Simulation summary

hexagonal YbPtP (P6̄m2, no. 187) was studied in the Boltzmann equation for a metal (on r²SCAN's electron-phonon coupling, with PBEsol's spin-orbit correction), where its ρ_max/ρ_min over crystal directions equals 4.28.